Calculated properties

compound  symmetry  system  theory  result
SrO$_3$ (strontium oxide)  Aea2  -  r2SCAN  average volume per atom 14 A^3/atom
Ba$_4$Zn$_3$Ga$_5$ intermetallic  P-6m2  -  r2SCAN  ΔH$_f$ -0.4 eV per atom
Zr$_5$Zn$_2$ intermetallic  I4/mmm  -  r2SCAN  r2SCAN electron-phonon resistivity at 300 K in the lowest-resistivity direction 50.60 μΩ-cm; ratio of the largest to the smallest principal resistivity calculated with r2SCAN 2.84; ρ$_{ph}$(77 K) from Ziman's formula with r2SCAN 12.11 μΩ-cm; temperature coefficient of resistivity (TCR) due to electron-phonon scattering at 300 K, calculated with r2SCAN 0.351 % per K; Drude relaxation time at 300 K (r2SCAN) 5.2 fs; Drude plasma frequency calculated with r2SCAN 3.81 eV
ordered Mg$_{0.25}$Zn$_{0.75}$S  I-42m  temperature: 300  r2SCAN+rVV10  maximum directional lattice thermal conductivity at 300 K from the Boltzmann transport equation with r2SCAN 19.89 W/(m K); isotope-pure κ$_{ph}$ at T = 300 K, averaged over directions (BTE, r2SCAN) 20.65 W/(m K); r2SCAN BTE 4ph share of heat-carrying phonon scattering at T = 300 K 13.1 %; r2SCAN BTE mean free path Λ$_{50}$ at 50% thermal conductivity accumulation at 300 K 288.7 nm; phononic thermal conductivity κ$_{ph}$ parallel to the crystallographic a axis at 300 K from the BTE at the r2SCAN level 19.89 W/(m K); lattice contribution to the thermal conductivity along b at 300 K (Boltzmann transport, r2SCAN meta-GGA) 19.89 W/(m K)